DFT results

With DFT-LDA, we obtain for polar orthorhombic (space group No. 29) Hf0.5Zr0.5O2 co-substituted with Y (3.12% of cation sites) and Gd (3.12% of cation sites) plus compensating O-site vacancies (1.56% of O sites) (stress-free, one quasi-random Hf15Zr15YGdO63 cell) (remark: not checked against measurements) a mean electronic dielectric constant of 5.26.

Calculations on the gas-phase ion-pair formation e⁻ + SiH(OMe)2 → SiH(OMe)⁻ + OCH3⁺ (rearranged) + e⁻ with ωB97M-V//ωB97X-D3(BJ) (remark: not checked against measurements) yield a thermochemical threshold E_th(0 K) of 10.04 eV.

With rev-vdW-DF2//r2SCAN+rVV10, we obtain for the reaction C (second layer) + Si (top layer) → C (top layer) + Si (second layer) (direct exchange between the top two layers; the two bonded atoms swap places directly, with no adatom or vacancy to help) on hydrogen-covered silicon (001)-2×1 surface with its in-plane lattice parameter changed by −3.0% (2.22 nm² cell) (remark: not checked against measurements) an E_a of 3.02 eV and a backward reaction barrier of 3.16 eV.

With DFT (r2SCAN), we obtain for shear displacement by [010] across the (-201) plane in gallium sesquioxide (Ga2O3) (C2/m, No. 12) (between atomic planes 1.07 Å apart, axes b < c < a) a modulus of the Burgers vector for this slip of 3.040 Å.